intermediate in the aqueous oxidation of the Si-Si bond of Si(OH)3-SiH2CH3 (a cluster model of carbon-doped silicon) by HO2⁻, 3 further explicit waters, etchant at 1 mol/L, multistep oxidation; at this point: adduct | B3LYP-D4/C-PCM | Si(central)–Si(leaving) bond length: 2.367 angstrom
third transition state in the aqueous cleavage of the Si-Si bond of SiF3-SiH2PH2 (a cluster model of phosphorus-doped silicon) by OH⁻, 3 further explicit waters, etchant at 1 mol/L, associative path; at this point: 2 H transfers | B3LYP-D4/C-PCM | Si(central)–Si(leaving) bond length: 4.267 angstrom | absolute value of the imaginary frequency: 329 1/cm
the second intermediate in the aqueous cleavage of the Si-Si bond of SiH(OSiH3)(SiH3)-SiH3 (a cluster model of silicon's native oxide) by water (helped by NH3), 3 further explicit waters, etchant at 1 mol/L, associative path; at this point: with the bond broken and a new group on the center | B3LYP-D4/C-PCM | Si(central)–Si(leaving) bond length: 4.060 angstrom
second transition state in the aqueous cleavage of the Si-Si bond of SiH3-SiH3 (a cluster model of silicon) by OH⁻, 1 further explicit water, etchant at 1 mol/L, associative path; at this point: Si-Si breaks | B3LYP-D4/C-PCM | Si(central)–Si(leaving) bond length: 2.720 angstrom | absolute value of the imaginary frequency: 109 1/cm
first transition state in the aqueous cleavage of the Si-Si bond of SiH(OSiH3)(SiH3)-SiH3 (a cluster model of silicon's native oxide) by water (helped by H3PO4), 3 further explicit waters, etchant at 1 mol/L, associative path; at this point: Si-O forms and H transfer | B3LYP-D4/C-PCM | Si(central)–Si(leaving) bond length: 2.425 angstrom | absolute value of the imaginary frequency: 88 1/cm | d(Si–O) of the forming bond: 1.862 angstrom | bond angle between the attacking and departing groups: 89 °
second intermediate in the aqueous cleavage of the Si-Si bond of SiF3-SiH2CH3 (a cluster model of carbon-doped silicon) by OH⁻, 3 further explicit waters, etchant at 1 mol/L, associative path; at this point: with the bond broken and a new group on the center | B3LYP-D4/C-PCM | Si(central)–Si(leaving) bond length: 4.201 angstrom | Si-O bond length (entering group): 1.576 angstrom | angle between the newly formed bond and the leaving-group bond: 80 °
the second transition state in the aqueous cleavage of the Si-Si bond of SiH2(SiH3)-SiH3 (a cluster model of silicon) by OH⁻, 4 further explicit waters, etchant at 1 mol/L, associative path; at this point: Si-Si breaks | B3LYP-D4/C-PCM | Si(central)–Si(leaving) bond length: 3.685 angstrom | absolute value of the imaginary frequency: 55 1/cm
first transition state in the aqueous oxidation of the Si-Si bond of Si(SiH3)3-SiH3 (a cluster model of silicon) by H2O2 with HF, 3 further explicit waters, etchant at 1 mol/L, its parts already together, multistep oxidation; at this point: Si-F forms and 2 H transfers | B3LYP-D4/C-PCM | Si(central)–Si(leaving) bond length: 2.438 angstrom | absolute value of the imaginary frequency: 131 1/cm
the second transition state in the aqueous oxidation of the Si-Si bond of SiH3-SiH3 (a cluster model of silicon) by HO2⁻, 4 further explicit waters, etchant at 1 mol/L, multistep oxidation; at this point: Si-O forms, Si-Si breaks, O-O breaks and H transfer | B3LYP-D4/C-PCM | Si(central)–Si(leaving) bond length: 2.469 angstrom | absolute value of the imaginary frequency: 548 1/cm
intermediate in the aqueous oxidation of the Si-Si bond of SiH(SiH3)F-SiH3 (a cluster model of silicon) by peracetic acid with HF, 3 further explicit waters, etchant at 1 mol/L, its parts already together, multistep oxidation; at this point: adduct | B3LYP-D4/C-PCM | Si(central)–Si(leaving) bond length: 2.358 angstrom | Si-O bond length (entering group): 2.009 angstrom | angle between the newly formed bond and the leaving-group bond: 91 °
transition state in the aqueous cleavage of the Si-Si bond of SiH(OSiH3)(SiH3)-SiH3 (a cluster model of silicon's native oxide) by acid hydrolysis with H3O⁺, 3 further explicit waters, etchant at 1 mol/L, direct path with no adduct; at this point: Si-O forms, Si-Si breaks and 2 H transfers | B3LYP-D4/C-PCM | Si(central)–Si(leaving) bond length: 3.124 angstrom | absolute value of the imaginary frequency: 227 1/cm | d(Si–O) of the forming bond: 1.807 angstrom | bond angle between the attacking and departing groups: 172 °
second transition state in the aqueous cleavage of the Si-Si bond of SiF3-SiH2CH3 (a cluster model of carbon-doped silicon) by HF, 3 further explicit waters, etchant at 1 mol/L, associative path; at this point: Si-Si breaks and 2 H transfers | B3LYP-D4/C-PCM | Si(central)–Si(leaving) bond length: 2.532 angstrom | absolute value of the imaginary frequency: 1370 1/cm
the intermediate in the aqueous oxidation of the Si-Si bond of SiH2-Si on an edge of a ten-atom cage cut from silicon and capped with H, as on a (100) face (a cluster model of silicon) by ClO⁻, 3 further explicit waters, etchant at 1 mol/L, multistep oxidation; at this point: adduct | B3LYP-D4/C-PCM | Si(central)–Si(leaving) bond length: 2.370 angstrom | Si-O bond length (entering group): 1.981 angstrom | angle between the newly formed bond and the leaving-group bond: 83 °
transition state 2 in the aqueous-phase scission of the Si-Si bond of SiH$_{2}$F-SiH$_{3}$, a cluster model of Si, by the NH$_{2}$O⁻ anion, 3 further explicit waters, etchant at 1 mol/L, associative path; at this point: Si-O forms | B3LYP-D4/C-PCM | Si(central)–Si(leaving) bond length: 2.416 angstrom | absolute value of the imaginary frequency: 78 1/cm | d(Si–O) of the forming bond: 2.377 angstrom | bond angle between the attacking and departing groups: 86 °
third TS in breaking the Si-Si bond of the silicon model cluster Si(OH)$_{3}$-SiF$_{3}$ with OH⁻ ions in water, 3 further explicit waters, etchant at 1 mol/L, associative path; at this point: 2 H transfers | B3LYP-D4/C-PCM | Si(central)–Si(leaving) bond length: 4.338 angstrom | absolute value of the imaginary frequency: 372 1/cm
first transition state in the aqueous cleavage of the Si-Si bond of SiH(OSiH3)2-SiH3 (a cluster model of silicon's native oxide) by NH2O⁻, 3 further explicit waters, etchant at 1 mol/L, associative path; at this point: Si-O forms and H transfer | B3LYP-D4/C-PCM | Si(central)–Si(leaving) bond length: 2.342 angstrom | absolute value of the imaginary frequency: 173 1/cm | d(Si–O) of the forming bond: 2.298 angstrom | bond angle between the attacking and departing groups: 78 °